rhombohedral Nb3CrC3 (R3m, #160)
functional: r2SCAN-L
DOS within ~0.2 eV of EF: 0.304 states/eV per atom

rhombohedral BaTiP2 (R-3m, #166)
functional: DFT (PBEsol)
wavenumber of the lowest-lying optical phonon at the Brillouin zone centre (negative if imaginary): 113.6 cm^-1

tetragonal CrPd9Au2 (I4/mmm, #139), ordering with I4/mmm symmetry, 67% of pairs unlike
functional: MACE-MPA-0 (machine-learned potential)
bulk modulus K: 144 GPa

C12H10Cl2HgN2O4 (P-1)
functional: rVV10
remark: doubtful: the result may have an error that comes from the set-up or the analysis
electron effective mass m*: 5.46 m_0

Ir3CuZn4 (Cmmm)
functional: SevenNet-0 (machine-learned potential)
energy relative to the ordered I4/mmm structure: 2.110 meV/atom

rhombohedral Co2Cu5Al (R-3m, #166), ε_[0001] = -0.75%, uniaxial
functional: DFT (PBEsol)
calculated Eg: 0.00 eV

monoclinic AgLiWO4 (C2, #5), I-4-ordered
functional: EV93
calculated Eg: 3.12 eV

HBr phase III, biaxially strained by +2.4% in the (001) plane, cell otherwise fixed
functional: PBEsol+D3(BJ)
mh* (harmonic average over directions): 1.379 m_0

orthorhombic Mn2Fe3Pt2Pd (Pmm2, #25)
functional: HSE06 hybrid DFT
remark: not the ground state
net spin moment: 2.45 Bohr magnetons per atom

tetragonal TiCoIrAl (P4_222, #93)
functional: DFT (PBEsol)
C13: 172.1 GPa
C33: 285.2 GPa
C44: 118.5 GPa
highest spin moment of any atom: 0.914 μB
νH: 0.317
speed of sound (longitudinal, polycrystalline): 5.651 km s⁻¹

monoclinic Mg2Pb5S5Se2 (Cm, #8), uniaxial strain ∥ [010]: -3%, transverse dimensions constant
functional: HSE06 hybrid DFT
calculated Eg: 0.82 eV

CoPd3In2 (Cm), on the lattice of CoCu3In2
functional: HSEsol
calculated Eg: 0.00 eV

Sc2NiAl4Ge2 (I4/mmm)
functional: DFT (PBEsol)
DOS within ~0.2 eV of EF: 0.344 states/eV per atom

cubic HfCrRuAl (F-43m, #216), parallel spin alignment
functional: DFT-LDA
net spin moment: 0.73 Bohr magnetons per atom

tetragonal Pd4CuAgSn2 (P4/nmm, #129), under an applied pressure of 4 GPa
functional: TM
DOS within ~0.4 eV of EF: 0.393 states/eV per atom

cubic TiN (F-43m, #216)
functional: HSE06 hybrid DFT
remark: doubtful: it includes the strain energy of another functional's geometry
total energy with respect to the WC structure type: -7.980 meV/atom